Within PBEsol ΔSCF on r2SCAN+rVV10 geometries, a B atom (bonded to 3 Cl, and to O of the surface) of intact adsorbed BCl3 on hydroxylated (0001) surface of wurtzite ZnO with 5.6 bridging OH groups per nm² (areal coverage of 0.92 per square nanometer) (remark: not checked against measurements; the slab has an unscreened polarization field; at best metastable, as a reacted form is lower; a bond of the surface opens) is found to have an E_B(B 1s) − E_B(B 1s of B bonded to 3 Cl in gas-phase BCl3) of -4.56 eV.
An N atom (bonded to H and 2 C, and to Ge of the surface) of intact adsorbed HNMe2 on bare Ge(100) in the p(2×2) buckled-dimer reconstruction (areal coverage of 0.78 per square nanometer) was studied in r2SCAN+rVV10, where its bond length d(N-H) equals 1.02 Å, its bond length d(N-C) equals 1.48 Å, its nitrogen–germanium bond distance to the surface equals 2.09 Å and its height relative to the topmost heavy atom of the surface before adsorption equals 1.3 Å.
Within TASK, an O vacancy with added N near the interface of amorphous SiO2 on β-Ga2O3(-201) (β-Ga2O3, d = 1.0 Å from interface 1) (remark: one site in one model; a metastable level in HSE06; the same calculation in HSE06 missed its lab check) is found to have a (0/-1) charge transition level above the VBM of β-Ga2O3 of 0.94 eV.
a rutile TiO2 supercell (16 formula units) with 2 Ga and 1 Mo substituting for Ti atoms (minimum-energy configuration among those examined, no residual stress, sp. gr. Cm) was studied in DD-PBE0 on r2SCAN+rVV10 geometries (remark: not checked against measurements), where its theoretical band gap E_g equals 2.80 eV.
Ta at the coincidence interface of Ir(111) with β-Si3N4(0001) (one solute atom per 1.60 nm², matched at 25:3 surface cells, rotated by 30°, Si3N4 strained by 3.2% and 3.2%) was studied in RPBE (remark: not checked against measurements; an idealized interface, with no sites tried inside the Si3N4), where its solute binding energy at the most stable site relative to a substitutional site in bulk Ir, negative if bound equals -0.75 eV.
Within ωB97X-D3(BJ), an intermediate of the gas-phase silylation Mo(N(CH3)2)4 + SiH2Cl2 → Mo(N(CH3)2)3(SiHCl2) + HN(CH3)2 (singlet, whose only reacting bonds are the old Mo-N and the new H-N) is found to have a distance between the Mo and N atoms whose bond is broken in the reaction of 2.21 Å, a bond order (Mayer) of the Mo–N bond broken on going from reactants to products of 0.47, a distance between the H and Si atoms whose bond is broken in the reaction of 2.74 Å, a bond order (Mayer) of the H–Si bond broken on going from reactants to products of 0.00, a Mo–Si distance (bond formed in the reaction) of 3.82 Å and a molybdenum-silicon bond order from Mayer analysis for the bond that the reaction forms of 0.09.
diamond-structure Si (Fd-3m) in which Be replaces 1.56% of the atoms (N_Be = 7.7×10²⁰ cm⁻³) (periodic charge-neutral doping, pristine r2SCAN lattice constants, SOC not included) was studied in LAK on r2SCAN geometries (remark: the same calculation in HSE06 missed its lab check), where its theoretical ΔE_g (undoped host, same hole density, jellium background) equals 0.032 eV, its m*_opt (undoped host + jellium, same hole concentration) equals 0.411 m_0 and its bare plasma energy of the undoped host with the same number of holes in jellium equals 2.28 eV.
Within TASK on r2SCAN geometries, GaAs (F-43m) with Tl on 1.56% of the Ga sites (3.4×10²⁰ cm⁻³) (periodic array of neutral dopants, at the undoped r2SCAN lattice, no spin-orbit coupling) (remark: not checked against measurements) is found to have a L-valley offset from the conduction band edge in the undoped material of 0.338 eV and a conduction valley shift (E_L − E_c)_doped − (E_L − E_c)_undoped of -0.003 eV.
an O vacancy plus added NH near the interface between amorphous La2O3 and the amorphous SiO2 beneath it (at a depth of 1.8 Å in amorphous La2O3 from interface 1) was studied in r2SCAN meta-GGA (remark: one site in one model; shallow levels aren't counted; the passivant doesn't stay bonded at the defect; includes a wider rearrangement of the stack; a more oxidized form may be more stable; its depth differs with its charge), where its most stable defect charge state with the Fermi energy at the amorphous La2O3 valence-band edge equals 6 e and its equilibrium charge state at E_F = E_C in a-La2O3 equals -2 e.
Si–O bond scission in Si(OH)3-OSiH3, a molecular model of SiO2, via acidic hydrolysis with H3O⁺ in water (plus 4 explicit H2O, etchant conc. 1 M, proceeding associatively) was studied in ωB97M-V/SMD//B3LYP-D4 (remark: this method missed its lab check; probably too high, as the hydronium must stay beside the bond), where its electronic energy of the pre-reaction complex with respect to the separated reactants equals -41.4 kJ mol⁻¹, its electronic energy of the first transition state (Si-O bond formation) relative to the separated reactants equals -5.9 kJ mol⁻¹, its electronic energy change from the separated reactants to the first intermediate (adduct) equals -11.8 kJ mol⁻¹, its electronic energy of the hydrogen-transfer transition state (TS2) referenced to the infinitely separated reactants equals 11.9 kJ mol⁻¹, its electronic energy of the second reaction intermediate (adduct) measured from the reactants at infinite separation equals 10.5 kJ mol⁻¹ and its TS3 ΔE_el vs. isolated reactants (Si-O breaking, 2 H transfers) equals 17.0 kJ mol⁻¹.
Within DD-PBE0 on HSE06 geometries, a defect pair of a magnesium dopant on a silicon site and a boron dopant on a silicon site in 4H-SiC (space group No. 186) (4H polytype, charge +1, spin 1, on the quasi-cubic site of Si and the quasi-cubic site of Si, about C1 symmetry, nucleus: Mg with 4 C at 2.15 to 2.29 Å, part of the defect, 2.15 Å from the atom with the most spin) (remark: the sign means little, as η is near 1) is found to have a ²⁵Mg NQCC of -3.38 MHz.
Within optB88-vdW//rev-vdW-DF2, c-[CH2CH2CH2CH2CH2] adsorbed on NiAl(100) with Al termination (remark: the same calculation in rev-vdW-DF2 missed its lab check) is found to have an adsorption energy ΔE_ads (exothermic negative) of -0.47 eV and an E_form using CH4 gas and H2 gas as references of 3.01 eV.
hydrolysis of the Ge–O bond in the GeO2 cluster model Ge(OH)3-OGe(OH)3 by H2O in aqueous solution (neat H₂O, associative path, 6 added explicit H₂O) was studied in ωB97M-V/C-PCM//B3LYP-D4 (remark: this method missed its lab check; in ωB97M-V/SMD it lies below a neighboring minimum, so is no barrier from that side), where its TS2 free energy referenced to the free reactants (H-transfer step, T = 25 °C) equals 32.0 kJ mol⁻¹ and its Gibbs free energy of TS3 (H transfer) relative to the separated reactants at 25 °C equals 33.6 kJ mol⁻¹.
the transition state of the gas-phase silylation NbBr5 + SiHCl3 → Nb(SiCl3)Br4 + HBr (singlet path) was studied in ωB97X-D3(BJ), where its imaginary frequency ν‡ (absolute value) equals 118 cm⁻¹, its niobium–chlorine interatomic distance for the additional bond joining the reactants equals 3.09 Å, its Mayer bond index of the additional Nb–Cl bond joining the two reactants equals 0.23 and its sum of Hirshfeld atomic charges Σq over the fragment from reactant 1 equals 0.01 e.
Interstitial H next to interstitial H in ZrSiO4 (space group I41/amd) (charge +1, spin 1/2, about C1 symmetry, nucleus: Zr with 8 O at 2.16 to 2.49 Å, with the most spin) was studied in HSE06 hybrid DFT (remark: hardly checked against measurements for such a metal; this charge is never the stable one; much of the isotropic part may be the PAW potential's error; the isotropic part is numerically unsure by about 3 MHz; the orbital term is left out, and may be large; the isotropic part lacks core polarization), where its smallest-magnitude principal value of the ⁹¹Zr hyperfine tensor equals 116 MHz, its intermediate-magnitude principal value of the ⁹¹Zr hyperfine tensor equals 148 MHz and its largest-magnitude principal value of the ⁹¹Zr hyperfine tensor equals 208 MHz.
Within r2SCAN on HSE06 geometries, a defect pair of a tungsten dopant on a hafnium site and a lanthanum dopant on a zirconium site in ordered Hf0.5Zr0.5O2 (space group No. 7) (polar orthorhombic phase, Hf and Zr in alternate (001) planes, charge -3, spin 1, about C1 symmetry, nucleus: O with 1 Hf at 2.06 Å, 1 W at 2.11 Å, 1 Zr at 2.12 Å and 1 La at 2.65 Å, 2.11 Å from the atom with the most spin) is found to have a ¹⁷O nuclear quadrupole coupling e²Qq/h of -2.41 MHz and an integrated spin magnetization in the atom's Voronoi volume of 0.082 electrons.
Within DD-PBE0 on HSE06 geometries, a defect pair of the fluorine interstitial and a tellurium substitutional in Si (charge 0, spin 1/2, about C3v symmetry, nucleus: Si with 1 F at 1.72 Å, 3 Si at 2.36 Å and 1 Te at 2.90 Å, 4.5 Å from the atom with the most spin) (remark: the cell is far too small for this state; sensitive to the k-mesh; rough, as it's sensitive to the k-mesh; the isotropic part lacks core polarization) is found to have an isotropic hyperfine constant a(²⁹Si) of -32.0 MHz and an anisotropic part b of the silicon-29 hyperfine interaction (where A∥ = a + 2b) of 0.04 MHz.
Within r2SCAN meta-GGA, diffusion of interstitial nickel in CaF2 (space group No. 225) (path: the lowest for long-range travel, charge +2) (remark: a rival form or path lies close; the supercell may bias an open shell's anisotropy; not checked against measurements) is found to have a minimum eigenvalue of ΔP_ij = P_ij(saddle) − ⟨P_ij(ground state)⟩, averaged over orientations, P being the elastic dipole tensor (positive for expansion) of -0.1 eV, a middle principal value of the elastic dipole difference between the transition state and the orientational average of the ground state, positive for expansion of 5.2 eV and a max. principal value of the migration dipole tensor, transition state minus orientational average of the ground state (> 0 for expansion) of 15.8 eV.
gaseous TiCl4(py) (name: tetrachloro(pyridine)titanium) was studied in ωB97M-V//ωB97X-D3(BJ), where its Ti 3d AO contribution to the excess-electron MO (optimized anion) equals 76 %, its Cl 3p AO contribution to the excess-electron MO (optimized anion) equals 16 %, its fraction of the relaxed anion's excess-electron orbital outside the occupied free-atom shells equals 7 % and its rms radius of the anion orbital holding the extra electron after geometry relaxation equals 1.3 Å.
interstitial H in amorphous In-Al-Zn oxide (In:Al:Zn = 3:1:2) (154-atom sample no. 5) was studied in HSE06 (relaxed in HSE06) + transition-state theory with r2SCAN prefactors (remark: a learned potential made the glass; the activation energy is too high, to judge by measurements on In-Ga-Zn oxides), where its activation energy for defect diffusion (charge +1, 100–400 °C) equals 1.17 eV and its log10 of the frequency factor D_0 for diffusion in cm²/s, charge +1, 100–400 °C equals -1.8.
Within r2SCAN meta-GGA, an O atom (bonded to 3 In; 2.79 Å from the defect) at interstitial H (charge +1; as a hydroxyl; nearest metals In at 2.5 Å, In at 2.6 Å, In at 2.7 Å, In at 2.8 Å and In at 3.0 Å) in am-In2O3 (remark: such values missed their lab check; a learned potential made the glass) is found to have an oxygen-17 quadrupolar coupling C_Q of 4.64 MHz and a quadrupolar asymmetry parameter η_Q of 0.17.
Within ωB97M-V/C-PCM//B3LYP-D4, hydrolysis of the In–As bond in the InAs cluster model In(OH)2(H2O)-AsH2 by H2O in aqueous solution (hydrolysis route, +1 explicit H2O, neat water) (remark: this method missed its lab check; a structure keeps a stray imaginary mode; includes the metal's uptake of water; the metal may hold too few waters) is found to have a relative Gibbs energy of the post-reaction complex (25 °C, separated reactants as zero) of 61.4 kJ mol⁻¹.
Within rev-vdW-DF2//r2SCAN+rVV10, the removal of one surface atom as Ag(g) on initially bare Ag(100), after adsorbing 0.8 F per nm² (1.33 nm² cell) (remark: not checked against measurements; an upper bound) is found to have an energy required for removal at the least strongly held site found, any ligands being taken from the surface of 3.13 eV.
HF2⁻ attack on an In(OH)2(H2O)-NHIn(OH)2(H2O) cluster representing InN with In–N bond rupture in aqueous medium (microsolvated by 3 extra waters, 1 mol/L etchant, metal binds the entering ligand first) was studied in ωB97M-V/C-PCM//B3LYP-D4 (remark: this method missed its lab check; includes the metal's uptake of water; the metal may hold too few waters; forms with a further bridge, which can be much lower, were left out), where its ΔG(separated reactants → reactant complex) at 25 °C equals -69.2 kJ mol⁻¹, its free energy of the second transition state (formation of the In–F bond) relative to the isolated reactants at 25 °C equals -57.0 kJ mol⁻¹ and its Gibbs free energy change from the isolated reactants to transition state 3 (indium–nitrogen bond scission) at 25 °C equals -33.3 kJ mol⁻¹.
Within ωB97M-V/SMD//B3LYP-D4, the reaction of HF with Si(GeH3)(OH)2–GeH3 (model compound for SiGe) that cleaves the Si–Ge linkage in aqueous solution (no additional explicit waters, 1 M etchant, direct pathway without adduct formation) (remark: this method missed its lab check; ωB97M-V's barriers for Ge and SiGe are far above those from measured etch rates) is found to have an activation free energy at 25 °C (largest rise from the reactants or any earlier minimum) of 156.5 kJ mol⁻¹, a log10 of the pseudo-first-order Eyring rate constant per bond in s⁻¹ at 25 °C and 1 mol/L etchant of -14.6 and a per-bond log_10(k_TST/L mol⁻¹ s⁻¹) at 25 °C in the dilute limit of -14.6.
interstitial molecular O2 in amorphous In-Ga-Zn-O with In:Ga:Zn of 1:4:1 (averaged over sites lining the voids) was studied in r2SCAN + transition-state theory (remark: a learned potential made the glass; not checked against measurements; it may sooner change its charge at most sites; a lower hop is often missed; one hop doesn't show how mobile it is), where its log10 rate of the lowest-barrier O2 diffusion hop, in s⁻¹, charge state 0, T = 100 °C equals -16.7, its log10 rate of the lowest-barrier O2 diffusion hop, in s⁻¹, charge state 0, T = 250 °C equals -8.4 and its log10 rate of the lowest-barrier O2 diffusion hop, in s⁻¹, charge state 0, T = 400 °C equals -3.8.
The reaction O-SiH3* + tBuOH → O-SiH2(OtBu)* + H2 (co-reactant's ligand exchange; following O-H* + SiH3(NiPr2) → O-SiH3* + HNiPr2; the grafted Si is bonded to one O of the surface) on α-cristobalite SiO2(101) with a single-silanol surface concentration of 4.9 × 10¹⁴ cm⁻² (computational cell spanning 1.63 nm^2) was studied in r2SCAN+rVV10, where its Si–O interatomic distance for the new bond in the product structure equals 1.64 Å and its H–O interatomic distance for the new bond in the product structure equals 0.99 Å.
The solute Mn on the (110) surface of W (space group No. 229) (surface: vicinal (5 4 -1) (no reconstruction), step-edge direction: [1-11], terrace width: 11.6 Å, coverage: 1 Mn per 8.2 Å of step, reference: Mn substituted for top-layer W at mid-terrace) was studied in r2SCAN+rVV10 on rescaled PBEsol geometries (remark: not checked against measurements; a single point with large forces left, so relaxing it would change the energy; relaxed with another moment than this method's), where its site energy of the solute embedded in the step edge in place of one tungsten atom equals -0.27 eV, its substitutional site energy at a surface-layer W position at the step bottom equals 0.59 eV, its relative energy of the step-bound adatom configuration (additional W atom taken at the bulk energy per atom) equals -0.50 eV and its energy of the terrace adatom site, with the extra W atom at its bulk chemical potential equals 0.20 eV.
Interstitial Br in IrSi (space group Pnma) (most stable site, Br takes a site of Si and pushes that atom out, Br next to 6 Ir and 3 Si, host Si displaced off the lattice sites) was studied in r2SCAN meta-GGA, where its closest Br-Ir contact equals 2.52 Å, its closest Br-Si contact equals 2.88 Å and its off-centre distance of bromine from the closest ideal silicon site (vacated) equals 0.14 Å.
Al(CH3)2ClI* + Cu* → Al(CH3)ClI* + Cu(CH3)* on η2-CuAl(001) (axes b < c < a) with mixed Al/Cu termination was studied in harmonic transition-state theory on RPBE//rev-vdW-DF2, where its log10 of the forward rate constant in site⁻¹ s⁻¹ at 200 °C and unit coverages equals -0.8, its log10 of the forward rate constant in site⁻¹ s⁻¹ at 300 °C and unit coverages equals 1.5, its log10 of the forward rate constant in site⁻¹ s⁻¹ at 400 °C and unit coverages equals 3.1 and its log10 k_b (s⁻¹ per site, unit coverages) at 300 °C equals -2.8.
Within LC-ωPBE-D3(BJ)/SMD//B3LYP-D4, the aqueous cleavage of the W-N bond of WO2(OH)-NHWO2OH (a cluster model of the oxidised surface of a nitride of W) by HF with H3O⁺ (3 further explicit waters, etchant at 1 mol/L, its parts already together, a path on which the metal first binds the new group) (remark: this method missed its lab check; the change with temperature is unreliable; the metal has fewer neighbors than in many solids, so may react far more easily than its film; the metal may hold too few waters; ωB97M-V's barriers on metals are below measured ones; forms with a further bridge, which can be much lower, were left out) is found to have a log10 of the per-bond transition state theory rate in s⁻¹ at 80 °C with 1 M preformed etchant complex of 7.7.
A lead dopant on an aluminum site in ordered AlSb0.125As0.875 (space group No. 216) (ordered alloy, 16e site, 4 As neighbours at a mean 2.48 Å) was studied in r2SCAN with HSE06 band edges (remark: this method missed its lab check), where its highest thermodynamically stable charge state equals 1 e.